Computed values

Sc4ZrZn [P4/mmm] / HISS / density of electronic states g(E) within roughly 0.2 eV on either side of the Fermi level: 0.674 states/eV per atom
MnCoTe2 [P-4m2], sheet, 2 layers / r²SCAN+rVV10 / total magnetic moment per atom: 1.5 Bohr magnetons per atom
PdAu2Sn3 [R-3c], Ni_Pd center, site fraction 1/4 / r²SCAN+rVV10 / substitution energy: 0.8 eV
BaSr2Ca4 [P3m1], (11-20) surface, 10.0 Å film / DFT-PBEsol / density of electronic states g(E) within roughly 0.2 eV on either side of the Fermi level: 1.433 states/eV per atom